DFT results

Task: estimate the DFT (PBEsol) result for monoclinic SnCdAsSb (Cc).
Answer: calculated ε(lowest unoccupied) − ε(highest occupied) 0.000 eV

Q: What does DFT-LDA give for silicon-site iron (site 3 of 3) in moissanite-6H (SiC) (substituted fraction x = 1/24)?
A: The calculated ε(lowest unoccupied) − ε(highest occupied) is 0.231 eV.

Q: What does DFT (PBEsol) give for Ge substituting for P in KAg2PSe4 (I-42m) (1 in 4)?
A: The calculated ε(lowest unoccupied) − ε(highest occupied) is 0.000 eV.

Task: estimate the BLYP result for silver-site lutetium in stannite SnZnAg2S4 (substituted fraction x = 1/8).
Answer: calculated ε(lowest unoccupied) − ε(highest occupied) 0.000 eV